{"formula": "α-Al2O3", "sg": "R-3c", "case": "La on Al's site, neutral, La relaxed off the site, 1e20 defects/cm³, averaged over directions", "xc": "r2SCAN + T-matrix and Boltzmann transport", "remark": "this method missed its lab check; may not be converged in the phonon mesh", "κ_lat at 300 K with boundary scattering (L = 20 nm) [W/mK]": 10.3, "κ_lat at 300 K with boundary scattering (L = 100 nm) [W/mK]": 15.4, "κ_lat at 300 K with boundary scattering (L = 1000 nm) [W/mK]": 21.6}
{"formula": "InGaZnO4 (IGZO)", "sg": "No. 10", "case": "V_In, Ga/Zn row ordering, q = -2, S = 1/2, In site with 6 O neighbors at 2.19 Å on average, near-Cs symmetry", "xc": "PBEsol on HSE06 geometries", "spin population summed over all Ga atoms [electrons]": 0.00, "spin population summed over all In atoms [electrons]": -0.01, "spin population summed over all O atoms [electrons]": 0.95, "spin population summed over all Zn atoms [electrons]": 0.06}
{"formula": "surface reaction Si3H8(a) → SiH3SiH2(a) + SiH3(a) on Si-terminated MnP-structured RhSi(011) (axes b < a < c)", "xc": "harmonic transition-state theory on rev-vdW-DF2", "remark": "this method missed its lab check on barriers; an adsorbate has partly split; it probably has a faster way to split; only an estimate, as no saddle converged", "log₁₀(k_−1/s⁻¹), reverse step, per site with θ = 1 for each reacting adsorbate, T = 300 °C": -7.2}
{"formula": "reaction SiF2(OH)⁺(g) → SiF(OH)⁺(g) + F(g)", "xc": "ωB97M-V//ωB97X-D3(BJ)", "remark": "not checked against measurements", "dissociation energy at 0 K [eV]": 6.11}
{"formula": "alpha-GeSe", "sg": "Pnma", "case": "Ru on Ge's site", "xc": "r2SCAN+rVV10", "d_min(Ru–Se), q = 0 [angstrom]": 2.51, "off-centre displacement of the Ru atom at charge 0 [angstrom]": 1.02, "d_min(Ru–Ge), q = -1 [angstrom]": 2.43, "off-centre displacement of the Ru atom at charge -1 [angstrom]": 1.01}
{"formula": "gaseous Ga(OMe)", "case": "name: methoxogallium", "xc": "ωB97M-V//ωB97X-D3(BJ)", "E(cation//cation) − E(cation//neutral) [eV]": -0.37}
{"formula": "Si(100)-(2×1), with one Cl on each dimer atom", "case": "tricarbonyl(2,3-dimethylbutadiene)ruthenium adsorbed, 1.18 nm² cell", "xc": "transition-state theory on optB88-vdW//r2SCAN+rVV10", "remark": "not checked against measurements", "base-10 logarithm of the rate constant for desorption of the intact molecule in s⁻¹ at 150 °C": 10.8, "base-10 logarithm of the rate constant for desorption of the intact molecule in s⁻¹ at 250 °C": 12.2, "base-10 logarithm of the rate constant for desorption of the intact molecule in s⁻¹ at 350 °C": 13.1}
{"formula": "InP (indium phosphide)", "case": "V_In–H_i pair, charge -2, C3v symmetry, atom: the defect's H, with 1 P as neighbours", "xc": "DFT (r2SCAN)", "ω_E (stiffest axis, all other atoms clamped) [cm^-1]": 2321, "Einstein-oscillator wavenumber ν̃_E for one atom vibrating along its second-stiffest axis in an otherwise rigid lattice [cm^-1]": 579, "single-atom vibrational frequency in the softest direction with all other atoms frozen [cm^-1]": 576}